According to DFT (r2SCAN), MgRuNiGa in F-43m has an atomic volume of 13 Å^3/atom.

At the DFT (PBEsol) level, a (10-10)-cut slab of MgIn<sub>2</sub>As<sub>2</sub> (approximately 10 Å thick, indexed in the ordered unit cell, with Ga on the outermost In sites) (remark: doubtful) shows a near-Fermi-level density of states (DOS, window half-width ≈ 0.2 eV) of 0.589 states/eV per atom.

According to TASK, Pb<sub>4</sub>AsI<sub>5</sub>(010) surface in C2/m (t<sub>film</sub> = 8.9 Å) has a calculated lowest direct band-gap energy E<sub>dir</sub> of 2.340 eV.

At the DFT (PBEsol) level, a Mo<sub>Zr</sub> center (site 3 of 3) in Zr<sub>5</sub>C<sub>3</sub>N<sub>2</sub> in C2/m (1/15 substitution) shows a substitution energy E<sub>sub</sub> of 2.7 eV.

According to r2SCAN+SOC, ZrAuIn(11-20) surface in P6<sub>3</sub>/mmc (t<sub>film</sub> = 9.6 Å) has an E<sub>vac</sub> − E<sub>F</sub> of 4.3 eV.

According to DFT (PBEsol), the (100) surface of IrO2 in P42/mnm (6.7 Å film) has a mean nearest-neighbour distance of 1.947 Å, a separation of the film's two opposite outermost atomic planes of 6.496 Å and a minimum atomic pair distance r<sub>min</sub> of 1.943 Å.

At the rVV10 level, a Bi<sub>Te</sub> center (next to 1 In and 2 Sc) in ScInTe<sub>3</sub> in Cc (1/18 substitution) shows a substitution energy E<sub>sub</sub> of 1.6 eV.

According to hybrid DFT (HSE06), the (010) surface of BeHgS2 in Pmn21 (7.6 Å film) has an E<sub>vac</sub> − E<sub>VBM</sub> of 6.0 eV.